Computed values

Mg2SiO4 (magnesium orthosilicate) (Fddd, orthorhombic) / DFT (r2SCAN) / clamped-ion permittivity ε∞ computed with the r2SCAN functional 2.80
NaScSe2 (P2_1/m, monoclinic) / DFT (r2SCAN) / clamped-ion permittivity ε∞ computed with the r2SCAN functional 6.41
AuLiNa2O2 (Fmmm, orthorhombic) / DFT (r2SCAN) / clamped-ion permittivity ε∞ computed with the r2SCAN functional 3.45
LiGa2IBr6 (P21) / DFT (r2SCAN) / clamped-ion permittivity ε∞ computed with the r2SCAN functional 3.18
Li3PSe4 (lithium tetraselenophosphate) (P-43m, cubic) / DFT (r2SCAN) / clamped-ion permittivity ε∞ computed with the r2SCAN functional 3.00
Ge2O6Th (C2/m, monoclinic) / DFT (r2SCAN) / clamped-ion permittivity ε∞ computed with the r2SCAN functional 3.86
KAsF6 (potassium hexafluoroarsenate) (R-3, rhombohedral) / DFT (r2SCAN) / clamped-ion permittivity ε∞ computed with the r2SCAN functional 1.97
B5S4Se (C2/m, monoclinic) / DFT (r2SCAN) / clamped-ion permittivity ε∞ computed with the r2SCAN functional 5.70
BaGe2S5 (Fd-3m, cubic) / DFT (r2SCAN) / clamped-ion permittivity ε∞ computed with the r2SCAN functional 4.62
NaNbO2 (P6_3/mmc, hexagonal) / DFT (r2SCAN) / clamped-ion permittivity ε∞ computed with the r2SCAN functional 7.74
LuN3Zn3 (P6_3/mmc, hexagonal) / DFT (r2SCAN) / clamped-ion permittivity ε∞ computed with the r2SCAN functional 7.63
Mg3PoS2 (Cmc2_1, orthorhombic) / DFT (r2SCAN) / clamped-ion permittivity ε∞ computed with the r2SCAN functional 4.71
CaCl4Cs2 (Cmcm, orthorhombic) / DFT (r2SCAN) / clamped-ion permittivity ε∞ computed with the r2SCAN functional 2.52
rhombohedral potassium iodate / DFT (r2SCAN) / clamped-ion permittivity ε∞ computed with the r2SCAN functional 3.41
H2InRb (I4_1/amd, tetragonal) / DFT (r2SCAN) / clamped-ion permittivity ε∞ computed with the r2SCAN functional 6.85
NaReO4 (I41/a) / DFT (r2SCAN) / clamped-ion permittivity ε∞ computed with the r2SCAN functional 2.78
α-magnesium sesquicarbide / DFT (r2SCAN) / clamped-ion permittivity ε∞ computed with the r2SCAN functional 5.15
Br2O3SiSr2 (I4/m, tetragonal) / DFT (r2SCAN) / clamped-ion permittivity ε∞ computed with the r2SCAN functional 3.13
Mg(SO3F)2·2H2O (P2_1/c, monoclinic) / DFT (r2SCAN) / clamped-ion permittivity ε∞ computed with the r2SCAN functional 2.09
GaIn3S4 (P-6m2, hexagonal) / DFT (r2SCAN) / clamped-ion permittivity ε∞ computed with the r2SCAN functional 5.81
PCl3 (phosphorus trichloride) (Pnma, orthorhombic) / DFT (r2SCAN) / clamped-ion permittivity ε∞ computed with the r2SCAN functional 2.84
LiAlF4 (P21/c) / DFT (r2SCAN) / clamped-ion permittivity ε∞ computed with the r2SCAN functional 1.95
ILaO2Sr (Cmcm, orthorhombic) / DFT (r2SCAN) / clamped-ion permittivity ε∞ computed with the r2SCAN functional 3.96
stishovite (silicon dioxide) (P4_2/mnm, tetragonal) / DFT (r2SCAN) / clamped-ion permittivity ε∞ computed with the r2SCAN functional 3.23 [observed: SiO2 (amorphous): electronic permittivity 2.25]